Simulation summary

HSEsol gives MoCu2Br6 [R-3] (biaxial ε_∥ = -1.2%, (0001) plane) a largest spin moment on one atom of 1.715 μB.
rSCAN predicts that ScNiBi [F-43m] (on the lattice of YNiBi) has a largest spin moment on one atom of 0.000 μB.